Ge–Te bond cleavage in GeH2(OH)-TeGeH3 (a cluster model of GeTe) by H3PO4 in aqueous solution, 3 further explicit waters, etchant at 1 mol/L, direct path with no adduct; PBE0-D3(BJ)/SMD//B3LYP-D4 (remark: this method missed its lab check; the vibrations don't confirm a saddle); Gibbs energy barrier at 25 °C (largest rise from the reactants or any minimum reached first): 70.9 kJ/mol; log10 of the Eyring rate per bond in s⁻¹ (25 °C, 1 mol/L of etchant): 0.4
the aqueous cleavage of the Si-F bond of Si(OSiH3)(OH)2-F (a cluster model of fluorinated SiO2) by acid hydrolysis with H3O⁺, 3 further explicit waters, etchant at 1 mol/L, associative path; LC-ωPBE-D3(BJ)/SMD//B3LYP-D4 (remark: this method missed its lab check; probably too high, as the hydronium must stay beside the bond); Gibbs energy barrier at 25 °C (largest rise from the reactants or any minimum reached first): 103.2 kJ/mol; log10 of the Eyring rate per bond in s⁻¹ (25 °C, 1 mol/L of etchant): -5.3
aqueous Si-Si cleavage reaction between HCl and the Si(SiH3)2(OH)-SiH3 cluster model of silicon, 3 further explicit waters, etchant at 1 mol/L, its parts already together, direct path with no adduct; LC-ωPBE-D3(BJ)/SMD//B3LYP-D4 (remark: this method missed its lab check); Gibbs energy barrier at 25 °C (largest rise from the reactants or any minimum reached first): 131.8 kJ/mol; log10 of the Eyring rate per bond in s⁻¹ (25 °C, 1 mol/L of preassociated etchant): -10.3
the aqueous cleavage of the Si-Ge bond of SiH2(GeH3)-GeH3 (a cluster model of SiGe) by acid hydrolysis with H3O⁺, 3 further explicit waters, etchant at 1 mol/L, direct path with no adduct; ωB97M-V/SMD//B3LYP-D4 (remark: this method missed its lab check; probably too high, as the hydronium must stay beside the bond; ωB97M-V's barriers for Ge and SiGe are far above those from measured etch rates); Gibbs energy barrier at 25 °C (largest rise from the reactants or any minimum reached first): 165.5 kJ/mol; log10 of the Eyring rate per bond in s⁻¹ (25 °C, 1 mol/L of etchant): -16.2; log10 of the second-order Eyring rate constant per bond in L mol⁻¹ s⁻¹ (25 °C, dilute limit): -16.2
wet-etch step in which aqueous H2O2 breaks the Ge-O bond of the GeO2 cluster model GeF3-OGe(OH)3 while keeping its own O-O bond, 3 further explicit waters, etchant at 1 mol/L, associative path; r2SCAN-D4/SMD//B3LYP-D4 (remark: this method missed its lab check); Gibbs energy barrier at 25 °C (largest rise from the reactants or any minimum reached first): 38.0 kJ/mol; log10 of the Eyring rate per bond in s⁻¹ (25 °C, 1 mol/L of etchant): 6.1
cleavage of the Si–H bond in the Si(GeH3)2F–H cluster model of SiGe by HF2⁻ in aqueous solution, 3 further explicit waters, etchant at 1 mol/L, an alternative to the lowest path found, associative path; LC-ωPBE-D3(BJ)/SMD//B3LYP-D4 (remark: this method missed its lab check; rough, as a constrained structure stands in for a saddle); Gibbs energy barrier at 25 °C (largest rise from the reactants or any minimum reached first): 68.4 kJ/mol
NH3-assisted Ge-Si hydrolysis step in aqueous etching of SiGe (modeled by the Ge(SiH3)(OH)2-SiH3 cluster), 3 further explicit waters, etchant at 1 mol/L, associative path; ωB97M-V/C-PCM//B3LYP-D4 (remark: this method missed its lab check; ωB97M-V's barriers for Ge and SiGe are far above those from measured etch rates); Gibbs energy barrier at 25 °C (largest rise from the reactants or any minimum reached first): 110.4 kJ/mol; log10 of the Eyring rate per bond in s⁻¹ (25 °C, 1 mol/L of etchant): -6.6
Hf–O bond cleavage by H3PO4 in the hafnium silicate cluster model Hf(OH)3-OSi(OH)3 in aqueous solution, 3 further explicit waters, etchant at 1 mol/L, a path on which the metal first binds the new group; LC-ωPBE-D3(BJ)/SMD//B3LYP-D4 (remark: this method missed its lab check; the metal has fewer neighbors than in many solids, so may react far more easily than its film; the metal may hold too few waters; ωB97M-V's barriers on metals are below measured ones; forms with a further bridge, which can be much lower, were left out); Gibbs energy barrier at 25 °C (largest rise from the reactants or any minimum reached first, even off the path): 60.1 kJ/mol; log10 of the Eyring rate per bond in s⁻¹ (25 °C, 1 mol/L of etchant): 2.3
the aqueous cleavage of the Si-N bond of Si(CH3)(NH2)2-NHSiH3 (a cluster model of SiCN) by HF2⁻, 3 further explicit waters, etchant at 1 mol/L, an alternative to the lowest path found, associative path; ωB97M-V/SMD//B3LYP-D4 (remark: this method missed its lab check; ωB97M-V's Si-N barriers are far below those from measured etch rates); Gibbs energy barrier at 25 °C (largest rise from the reactants or any minimum reached first): 79.9 kJ/mol
the aqueous cleavage of the Si-N bond of Si(OH)3-NH2 (a cluster model of silicon nitride) by acid hydrolysis with H3O⁺, no further explicit waters, etchant at 1 mol/L, associative path; ωB97M-V/C-PCM//B3LYP-D4 (remark: this method missed its lab check; with so few waters the separated reactants lie too high, so the etchant seems too reactive; ωB97M-V's Si-N barriers are far below those from measured etch rates); Gibbs energy barrier at 25 °C (largest rise from the reactants or any minimum reached first): 74.1 kJ/mol; log10 of the Eyring rate per bond in s⁻¹ (25 °C, 1 mol/L of etchant): -0.2
aqueous cleavage of the Si-O bond of Si(OH)-O at a corner of the prism Si6O9, on the edge between its two triangles, whose other corners bear H (a cluster model of SiO2) by HF2⁻, 3 further explicit waters, etchant at 1 mol/L, an alternative to the lowest path found, associative path; PBE0-D3(BJ)/SMD//B3LYP-D4 (remark: this method missed its lab check); Gibbs energy barrier at 25 °C (largest rise from the reactants or any minimum reached first): 66.7 kJ/mol
SiH(OH)2–OSiH3 + OH⁻ reaction in water (Si–O cleavage, cluster model of HSQ), 3 further explicit waters, etchant at 1 mol/L, associative path; ωB97M-V/SMD//B3LYP-D4 (remark: this method missed its lab check); Gibbs energy barrier at 25 °C (largest rise from the reactants or any minimum reached first): 51.5 kJ/mol; log10 of the Eyring rate per bond in s⁻¹ (25 °C, 1 mol/L of etchant): 3.8; log10 of the second-order Eyring rate constant per bond in L mol⁻¹ s⁻¹ (25 °C, dilute limit): 6.4
aqueous cleavage of the Si-O bond of Si(OH)-O at a corner of the prism Si6O9, on the edge between its two triangles, whose other corners bear H (a cluster model of SiO2) by HF with H3O⁺, 3 further explicit waters, etchant at 1 mol/L, its parts already together, an alternative to the lowest path found, associative path; r2SCAN-D4/SMD//B3LYP-D4 (remark: this method missed its lab check); Gibbs energy barrier at 25 °C (largest rise from the reactants or any minimum reached first): 68.8 kJ/mol
aqueous cleavage of the Si-O bond of Si(CH(CH3)2)(OH)2-OSiH3 (a cluster model of a low-k film or a silane's monolayer) by water, 3 further explicit waters, in pure water, associative path; PBE0-D3(BJ)/SMD//B3LYP-D4 (remark: this method missed its lab check); Gibbs energy barrier at 25 °C (largest rise from the reactants or any minimum reached first): 107.2 kJ/mol; log10 of the Eyring rate per bond in s⁻¹ (25 °C, in pure water): -6.0
Si–N bond cleavage by aqueous OH⁻ in the silicon nitride cluster model SiH(OH)2-NHSiH3, 3 further explicit waters, etchant at 1 mol/L, an alternative to the lowest path found, associative path; ωB97M-V/C-PCM//B3LYP-D4 (remark: this method missed its lab check; ωB97M-V's Si-N barriers are far below those from measured etch rates); Gibbs energy barrier at 25 °C (largest rise from the reactants or any minimum reached first): 49.3 kJ/mol
the aqueous cleavage of the Ge-O bond of Ge(OH)3-OGe(OH)3 (a cluster model of GeO2) by H2PO4⁻, 3 further explicit waters, etchant at 1 mol/L, associative path; PBE0-D3(BJ)/SMD//B3LYP-D4 (remark: this method missed its lab check); Gibbs energy barrier at 25 °C (largest rise from the reactants or any minimum reached first): 43.2 kJ/mol; log10 of the Eyring rate per bond in s⁻¹ (25 °C, 1 mol/L of etchant): 5.2